6H-SiC (P6_3mc), initial space group P63mc | BLYP (remark: doubtful: it includes the strain energy of another functional's geometry) | total-energy difference E − E_R3m: -0.27 meV/atom
InSe (P63/mmc) | DFT-LDA (remark: doubtful: it includes the strain energy of another functional's geometry) | total-energy difference E − E_R3m: 55.38 meV/atom
MgAl2O4 spinel (Fd-3m) | PBE+D3(BJ) (remark: doubtful: it includes the strain energy of another functional's geometry) | total-energy difference E − E_R3m: -49.92 meV/atom
4H-ZnS (P6_3mc) | PET-OMat-S (machine-learned potential) | total-energy difference E − E_R3m: 0.30 meV/atom
ZnCdS2 (P3m1) | DFT (r2SCAN) (remark: doubtful: it includes the strain energy of another functional's geometry) | total-energy difference E − E_R3m: 0.29 meV/atom
Cd2SeTe (P-4m2) | DFT (r2SCAN) (remark: doubtful: it includes the strain energy of another functional's geometry) | total-energy difference E − E_R3m: -4.16 meV/atom